Q: What does r2SCAN+U give for Mg$_{14}$CrVO$_{16}$ (space group P4/mmm)?
A: The conduction-band effective mass is 2.60 m_e.